{"compound": "wurtzite Al0.75Y0.25N(0001) sandwiched between short-circuited Zr(0001) electrodes", "system": "8 cation monolayers, minority cation along zigzag chains, hcp Zr adapted to the film's in-plane lattice, single domain, plane 1 at the interface opposite the head of P", "method": "r2SCAN+rVV10", "remark": "not checked against measurements; an interface reacted", "mean Bader charge per cation in cation plane 7 [e]": 2.28, "mean Bader charge per cation in cation plane 8 [e]": 1.49}
{"compound": "breaking of the Hf-O bond by HF(aq) in hafnium silicate modeled as the cluster HfF3-OSi(OH)3", "system": "3 additional explicit waters, etchant concentration 1 mol/L, via initial coordination of the entering group to the metal", "method": "ωB97M-V/SMD//B3LYP-D4", "remark": "this method missed its lab check; the metal has fewer neighbors than in many solids, so may react far more easily than its film; the metal may hold too few waters; ωB97M-V's barriers on metals are below measured ones; forms with a further bridge, which can be much lower, were left out", "gas-phase electronic contribution to ΔG‡ at 25 °C [kJ mol⁻¹]": 83.8, "implicit solvation term in ΔG‡ (25 °C) [kJ mol⁻¹]": -52.8, "contribution of the zero-point energy change to the free energy of activation at 25 °C [kJ mol⁻¹]": 0.2, "thermal enthalpy term in the activation free energy at 25 °C [kJ mol⁻¹]": 0.5, "entropic barrier −TΔS‡ at 25 °C [kJ mol⁻¹]": -0.6}
{"compound": "H-terminated Si(110) except at the reaction site", "system": "reaction C2H4(g) → C2H4* (addition to dangling bonds; one C atom bonds to each site) at two top atoms that face each other across a trough (bare Ge and bare Ge), 1.25 nm² supercell", "method": "transition-state theory on r2SCAN+rVV10", "remark": "this method missed its lab check on barriers", "log₁₀ of the first-order rate constant for reaction from the adsorbed state, in s⁻¹, at 800 °C": 12.0, "log₁₀ of the first-order rate constant for reaction from the adsorbed state, in s⁻¹, at 1000 °C": 12.2}
{"compound": "monoclinic gallium sesquioxide", "system": "zinc-for-gallium substitution paired with an indium-for-gallium substitution, charge 0, spin 1/2, on the Ga site with 4 O at a mean 1.84 Å and the Ga site with 6 O at a mean 2.00 Å, about Cs symmetry, nucleus: O with 3 Ga at 1.84 to 1.92 Å, 2.78 Å from the atom with the most spin, mean of 2 alike", "method": "DD-PBE0 on HSE06 geometries", "isotropic hyperfine parameter a for ¹⁷O [MHz]": -2.75, "anisotropic ¹⁷O hyperfine coupling constant b (A∥ = a + 2b) [MHz]": -3.81, "¹⁷O quadrupolar coupling constant CQ [MHz]": 6.85, "Voronoi spin population of the atom [electrons]": 0.019}
{"compound": "sinoite (disilicon dinitride oxide)", "system": "copper-for-silicon substitution, spin magnetic moments of 2 and 1 μB in charge states -1 and -2, respectively", "method": "HSE06", "remark": "such values missed their lab check", "Franck–Condon energy EFC in final charge state -1, from the ground-state geometry of initial charge state -2 [eV]": 0.69, "S (q = -1, from the q = -2 geometry)": 10, "effective phonon energy ħΩ in charge state -1, along the -1/-2 configuration coordinate [meV]": 52, "Franck–Condon energy EFC in final charge state -2, from the ground-state geometry of initial charge state -1 [eV]": 0.71, "S (q = -2, from the q = -1 geometry)": 11, "effective phonon energy ħΩ in charge state -2, along the -1/-2 configuration coordinate [meV]": 52}
{"compound": "CH on Ru/Si-terminated CsCl-type RuSi(110) precovered with 14.4 Si atoms per square nanometre", "system": "supercell area of 0.97 nm²", "method": "optB88-vdW//rev-vdW-DF2", "remark": "the same calculation in rev-vdW-DF2 missed its lab check on clean surfaces; the surface itself rearranges; an adsorbed state may be short-lived", "formation energy relative to CH4(g) and H2(g) [eV]": 0.32, "ΔΔE_ads vs. clean surface (positive = weaker binding) [eV]": -1.24}
{"compound": "SiH3CH3 at Ni-terminated Ni2Si(100) (δ phase, b < a < c axis convention) precovered by 5.7 CO per nm²", "system": "supercell area of 1.05 nm²", "method": "rev-vdW-DF2", "remark": "this method missed its lab check on clean surfaces; the layer rearranges into a higher form than its reference, and a lower one may exist", "E_ads (negative if bound) [eV]": -1.39}
{"compound": "bare Co(0001)", "system": "Ti atom (in Cl3Ti; bonded to 3 Cl, and to 2 Co of the surface) of the adsorbed product of the step TiCl4 → TiCl3* + Cl*, coverage 1.19 per nm²", "method": "RPBE ΔSCF on r2SCAN+rVV10 geometries", "remark": "not checked against measurements; the product may have lower forms; about the mean of a spin-split line; less sure for a transition metal in a compound", "shift in Ti 2p3/2 core ionisation energy (binding energy plus adsorbate-free surface work function) relative to titanium attached to 4 Cl in TiCl4 gas [eV]": -5.14}
{"compound": "gaseous InH2(OH2)", "system": "name: aquadihydridoindium", "method": "G0W0@ωB97X-D3(BJ)//ωB97X-D3(BJ)", "remark": "not checked against measurements", "binding energy of occupied level 7, counted from the highest, with levels of like energy grouped [eV]": 16.3, "binding energy of occupied level 8, counted from the highest, with levels of like energy grouped [eV]": 20.2, "binding energy of occupied level 9, counted from the highest, with levels of like energy grouped [eV]": 23.9, "binding energy of occupied level 10, counted from the highest, with levels of like energy grouped [eV]": 24.1, "binding energy of occupied level 11, counted from the highest, with levels of like energy grouped [eV]": 33.8}
{"compound": "hydroxylated α-Al2O3(0001), with 15.3 bridging OH per nm²", "system": "reaction O-Al(OMe)2* + H2O → O-Al(OH)(OMe)* + MeOH (co-reactant's ligand exchange; following O-H* + Al(OMe)3 → O-Al(OMe)2* + MeOH; the grafted Al is bonded to one O and two OH of the surface), 1.37 nm² cell", "method": "transition-state theory on r2SCAN+rVV10", "remark": "this method missed its lab check on barriers; the products lie above the transition state", "log10 of the reaction rate per free site (s⁻¹) from the gas phase at 1 Torr and 400 °C": 4.7, "log10 of the first-order rate constant in s⁻¹ for barrier crossing from the adsorbed state at 100 °C": 8.8, "log10 of the first-order rate constant in s⁻¹ for barrier crossing from the adsorbed state at 200 °C": 9.7, "log10 of the first-order rate constant in s⁻¹ for barrier crossing from the adsorbed state at 300 °C": 10.2, "log10 of the first-order rate constant in s⁻¹ for barrier crossing from the adsorbed state at 400 °C": 10.6}
{"compound": "gas-phase dissociation NbO(OH)(OiPr)2⁺ → NbO(OH)(OiPr) + OiPr⁺ (rearranged)", "method": "ωB97M-V//ωB97X-D3(BJ)", "remark": "not checked against measurements", "ΔE_diss(0 K) [eV]": 0.92}
{"compound": "capacitor at V = 0 (film: wurtzite Al0.86Sc0.14N (0001), both electrodes: TaN (111) with Ta termination)", "system": "8-cation-layer film, minority cations ordered in zigzag chains, NaCl-type TaN electrodes strained to the film's lattice, monodomain, sharp interfaces", "method": "r2SCAN+rVV10", "remark": "not checked against measurements", "average out-of-plane polar displacement of cations relative to anions in the bulk [angstrom]": 0.56}
{"compound": "titanium(III) nitride", "space_group": "Fm-3m", "system": "phosphorus interstitial defect, P on the N site with the host atom pushed off it, p(PH3) = p(H2) = 1 bar, assuming no compound formation", "method": "RPBE on rescaled r2SCAN geometries", "remark": "not checked against measurements; the small cell strains the interstitial, raising its energy", "log₁₀ ceq (dissolved P atoms per host atom, T = 100 °C)": -105.2, "log₁₀ ceq (dissolved P atoms per host atom, T = 400 °C)": -57.8, "log₁₀ ceq (dissolved P atoms per host atom, T = 800 °C)": -35.7}
{"compound": "elemental silicon", "system": "sodium interstitial defect, Td configuration in charge state +1", "method": "RPBE at r2SCAN's lattice", "remark": "may depend on the cell's size and k-points", "average distance between the defect Na atom and 4 neighboring Si atoms [angstrom]": 2.515}
{"compound": "amorphous Ga-Zn oxide (Ga:Zn = 1:1)", "system": "Zn atom (neighbours O at 1.88, 1.94, 2.03 and 2.12 Å; nearest metal Ga at 2.81 Å; 2.55 Å from the defect) at an O vacancy (charge +2; the missing O was bonded to 1 Ga and 2 Zn; nearest metals Zn at 2.5 Å, Zn at 2.5 Å, Ga at 2.8 Å, Ga at 3.1 Å and Ga at 3.4 Å)", "method": "LAK on r2SCAN geometries", "remark": "such values missed their lab check; a learned potential made the glass; includes a lasting rearrangement of the glass", "⁶⁷Zn NMR quadrupolar coupling parameter C_Q [MHz]": 30.5, "electric field gradient asymmetry parameter": 0.57}
{"compound": "zinc blende boron nitride", "system": "chromium-for-boron substitution, charge 0, spin 3/2, about C2v symmetry, nucleus: N with 3 B at 1.53 Å and 1 Cr at 1.82 Å, 1.82 Å from the atom with the most spin, mean of 2 alike", "method": "HSE06", "¹⁴N principal hyperfine coupling constant (smallest in magnitude) [MHz]": -2.81, "¹⁴N principal hyperfine coupling constant (middle by magnitude) [MHz]": -3.32, "A(¹⁴N) principal value (largest in magnitude) [MHz]": -5.20, "core-polarization contribution to the ¹⁴N isotropic hyperfine coupling constant [MHz]": 0.67}
{"compound": "hydrogen-terminated diamond (111) surface with one H on each surface C", "system": "band of the C-H stretch of CH bonded to three C (the lower in wavenumber of 2 such; one mode per cell) at the reacting site after the step C-H* + Hf(NMe2)4 → C-Hf(NMe2)3* + HNMe2, 0.9 nm² surface cell", "method": "r2SCAN+rVV10", "remark": "the product may have lower forms", "vibrational frequency in the harmonic approximation [cm⁻¹]": 2848, "ν_anh (Morse estimate) [cm⁻¹]": 2707, "harmonic frequency with H replaced by D [cm⁻¹]": 2091}
{"compound": "H interstitial in amorphous SnO2", "system": "156-atom cell, configuration 1", "method": "HISS + transition-state theory with r2SCAN prefactors", "remark": "a learned potential made the glass; the activation energy is too high, to judge by measurements on In-Ga-Zn oxides", "lg(D / cm² s⁻¹) at 100 °C for q = +1": -18.5, "lg(D / cm² s⁻¹) at 200 °C for q = +1": -15.1, "lg(D / cm² s⁻¹) at 300 °C for q = +1": -12.8, "lg(D / cm² s⁻¹) at 400 °C for q = +1": -11.2}
{"compound": "amorphous 5:1:6 indium-gallium-zinc oxide", "system": "O atom (bonded to 1 In and 3 Zn at 1.95 to 2.14 Å), defect-free quenched configuration #5", "method": "LAK on r2SCAN geometries", "remark": "such values missed their lab check; a learned potential made the glass", "¹⁷O quadrupole coupling C_Q (eQV_zz/h) [MHz]": -1.73}
{"compound": "bare MgO(100)", "system": "one impact of a neutral 50 eV Ar atom, incident along the normal, on a line that passes 1.09 Å from O at the top and 1.11 Å from Mg at the top, slab at 0 K", "method": "r2SCAN molecular dynamics", "remark": "not checked against measurements; one trajectory, not a mean", "number of target bonds broken and not re-formed": 0.00}
{"compound": "titanium on Ru sites in the RuAl(110) / Si-terminated 3C-SiC(111) coincidence interface", "system": "1 solute per 1.64 nm², 13:20 surface unit cell match, twist angle 16.1°, SiC strain 0.8% and -1.3%", "method": "PBEsol", "remark": "not checked against measurements; an idealized interface, with no sites tried inside the SiC", "energy change on moving the solute from a substitutional site in bulk RuAl to the most stable segregation site [eV]": -0.56}
{"compound": "step IrCl3* + B* → IrCl2* + BCl* on Ir(111) with a preadsorbed B coverage of 21.3 nm⁻²", "system": "supercell area of 1.03 nm²", "method": "optB88-vdW//rev-vdW-DF2", "remark": "the same calculation in rev-vdW-DF2 missed its lab check on clean surfaces' barriers; the saddle has no imaginary mode on a rigid slab; the surface itself rearranges; the layer rearranges into a higher form than its reference, and a lower one may exist; the search may have missed a lower arrangement of the layer; the barrier may be too low, as DFT didn't follow the whole path; the clean surface's value is doubtful", "ΔEa,app (covered − clean), with gas-phase reference states [eV]": -0.75}
{"compound": "SiH4* dissociation to SiH3* + H* on F/Mo(321) with 10.8 F atoms/nm²", "system": "supercell area of 1.11 nm²", "method": "rev-vdW-DF2", "remark": "this method missed its lab check on clean surfaces' barriers; the layer rearranges into a higher form than its reference, and a lower one may exist; the saddle has no imaginary mode on a rigid slab", "reverse barrier referenced to the products adsorbed separately [eV]": 0.40}
{"compound": "bare m-HfO2(001) surface", "system": "ordered monolayer of the phosphonic acid C11H26NO3P (R-PO(OH)2 → RPO3H* + H*, R = 11-aminoundecyl, H* on a surface anion), 3.79 × 10¹⁴ molecules/cm², 1 per cell", "method": "optB88-vdW on rev-vdW-DF2 geometries", "remark": "this kind of calculation missed its lab check; such changes were mostly too negative; the surface may rebuild to a lower form", "work function change upon coating (vacuum level shift, no band bending) [eV]": -2.46}
{"compound": "amorphous-phase InGaZnO4", "system": "reaction Ga-O + NH3 → Ga-NH2 + H-O of one molecule with one Ga-O bond, lowest located in a site search for this bond type", "method": "rev-vdW-DF2 on r2SCAN+rVV10 geometries", "remark": "barely checked against measurements; a learned potential made the glass; probably about 0.2 eV too low, to judge by coupled cluster on molecules; the search is unsure in glasses with a metal", "barrier height ΔE‡ relative to the infinitely separated molecule and glass [eV]": 0.42}
{"compound": "Cd substituting for Al at the Σ9 (221)[1-10] symmetric tilt grain boundary in fcc Al", "system": "one Cd atom per 0.48 nm² of boundary, pulled along its normal at 0 K with the lateral lattice held, 80-site bicrystal 5.6 Å across at its narrowest with boundaries 14 Å apart, strain counted from the clean bicrystal's length, tension positive", "method": "RPBE", "remark": "not fully relaxed", "normal stress under 18% tensile strain [GPa]": 4.3}
{"compound": "gaseous ScH(iPr)2⁺", "system": "doublet, cation of: hydridodiisopropylscandium", "method": "ωB97X-D3(BJ)", "Sc partial atomic charge (Hirshfeld) [e]": 0.55, "Hirshfeld charge on the terminal H atom bonded to the central Sc [e]": -0.21, "least positive Hirshfeld charge on one isopropyl ligand [e]": 0.14, "most positive Hirshfeld charge on one isopropyl ligand [e]": 0.53, "Hirshfeld ρs(Sc)": 0.13, "Hirshfeld spin on the terminal H bound directly to the central Sc": 0.00}
{"compound": "amorphous In-Ga-Zn oxide (In:Ga:Zn = 10:1:1)", "system": "In atom (bonded to 6 O; to 5 O without the defect; 3.76 Å from the defect) at an O vacancy (charge 0; the missing O was bonded to 4 In; nearest metals In at 1.4 Å, In at 2.1 Å, In at 2.2 Å, In at 2.5 Å and In at 3.8 Å)", "method": "LAK on r2SCAN geometries", "remark": "such values missed their lab check, which had only other elements; a learned potential made the glass; it may ionize in a larger cell", "quadrupole coupling constant C_Q of ¹¹⁵In [MHz]": 360}
{"compound": "Pb-doped β-Ga2O3 (C2/m, 4.17% of Ga sites substituted, 1.6×10²¹ cm⁻³)", "system": "r2SCAN cell dimensions of the dopant-free crystal, periodic neutral dopants on 6-coordinate sites with O ligands, local point group m, spin-orbit effects excluded", "method": "r2SCAN", "remark": "not checked against measurements; another form is close in energy, and other methods may prefer it; its carriers are neither clearly free nor bound", "conduction band velocity normalized to the undoped band's at the level one electron per dopant would reach (corrected for the dopant array's band folding)": 0.95, "conduction-band unfolding weight at the nominal Fermi energy for one electron per impurity [%]": 77, "projection of the conduction band onto Pb atoms at the Fermi energy for one electron per dopant atom [%]": 4.0, "conduction-band character from the original atom on the dopant site before substitution, at the one-electron-per-dopant Fermi level [%]": 2.0}
{"compound": "amorphous Si42C10O64 cell representing H-free SiOC with 9 at.% C", "system": "reaction Si-C + CH3OH → Si-OCH3 + H-C of one molecule with one Si-C bond, scission of one typical 1.95 Å bond, first shell of attacked Si: 2 O + 2 C, of departing C: 4 Si, Si–C–Si angles involving this bond 96°, 103° and 127°", "method": "PBE0-D3(BJ) on r2SCAN+rVV10 geometries", "remark": "not checked against measurements; the glass is a bond-switching model", "ΔE(free molecule + empty glass → pre-reaction complex) [eV]": -0.60}
{"compound": "pristine Rh(111)", "system": "band of the up-and-down vibration of H bonded to three Rh (2 modes per cell) at the reacting site after the step H2 → H* + H* (H2 dissociates at a bond to H), 1.0 nm² surface cell", "method": "r2SCAN+rVV10", "remark": "such values missed their lab check in r2SCAN+rVV10; the product may have lower forms", "minimum harmonic wavenumber among the band's modes [cm⁻¹]": 1113, "harmonic frequency ω of the band's highest-frequency mode [cm⁻¹]": 1129}
{"compound": "nickel disilicide", "space_group": "Fm-3m", "system": "rhodium diffusion by exchange with a vacancy, Si-site substitutional–vacancy pair, vacancy also on the Si site", "method": "RPBE on r2SCAN geometries", "remark": "not checked against measurements; a lower, disordered structure isn't counted; may not be converged with the cell's size", "impurity–vacancy binding energy (positive if attractive) [eV]": -0.27}